First-principles data

We ran GGA-PBEsol on Mg$_3$VO$_4$ [P2/c] (-2.4% biaxial strain in the (100) plane) and found that its lowest optical phonon at the zone centre (negative if imaginary) is 121.1 cm⁻¹.
When TaNbW$_2$C$_3$ [R3m] is calculated with GGA-PBEsol, the formation energy is -0.26 eV/atom.
When Ba$_4$Mg$_4$CuAg$_3$ [I4mm] is calculated with PET-MAD-S 1.6 (machine-learned potential), the bulk modulus is 26 GPa.
We ran MEAM (force field) on VPd3 [Pm-3m] (+1.6% biaxial strain in the (111) plane) (remark: not the ground state) and found that its energy relative to the unstrained cell is 7.448 meV/atom and its mean in-plane stress, positive in tension is 4.892 GPa.
When CuIn$_2$AsS$_2$ [I$\bar{4}$m2] is calculated with vdW-DF2, the shear modulus (Hill average) is 20.18 GPa, the Young's modulus (Hill average) is 52.68 GPa, the elastic constant C11 is 79.97 GPa, the elastic constant C12 is 21.17 GPa, the elastic constant C13 is 36.45 GPa and the elastic constant C33 is 59.02 GPa.
When ordered Hf$_{0.75}$Zr$_{0.25}$Cl$_2$ [R3m] is calculated with HSE06+D3, the highest zone-centre vibration of the computed cell is 338.2 cm⁻¹ and the energy of mixing from ZrCl2 and HfCl2 in the R3m structure is -0.053 meV/atom.
We ran SCAN on RbScSe$_2$ [P$\bar{3}$m1] (on the lattice of KScSe2) and found that its calculated smallest direct gap is 2.204 eV.
When YO$_2$ [C2/m] (on the lattice of LaO2) is calculated with GGA-PBEsol, the calculated band gap is 3.27 eV.
We ran r²SCAN on Hf$_2$HgI$_2$Br$_2$ [C2/m] (on the lattice of Ti2HgI2Br2) and found that its lowest optical phonon at the zone centre (negative if imaginary) is 16.10 cm⁻¹.
We ran r²SCAN on CsGeTeS2 [P1] (remark: doubtful) and found that its hole mass (harmonic mean over directions) is 0.713 m_e.
We ran HSE on Ba$_2$CuZn [R3m] and found that its volume is 39.2 Å³/atom.
When Cu5AgSi [P4/mmm] is calculated with GGA-PBEsol, the bulk modulus is 141 GPa.
We ran GGA-PBEsol on Sc$_2$YAlO$_6$ [R$\bar{3}$] and found that its bulk modulus is 157 GPa.
We ran r²SCAN on TaAu [P4/nmm] (-2.4% uniaxial strain along [100]) and found that its volume is 17.5 Å³/atom.
We ran r²SCAN on ordered WAl$_{0.5}$Ga$_{0.5}$S$_4$ [Cm] (+4.5% shear strain between [010] and [100]) (remark: without LO-TO splitting) and found that its highest zone-center phonon is 460 cm-1.
When Sn$_2$O$_3$ [C2/m] (-1% biaxial strain in the (001) plane) is calculated with r2SCAN+D3(BJ), the longest distance from O to its first shell of neighbours is 2.132 Å and the strain normal to the (001) plane is 0.319 %.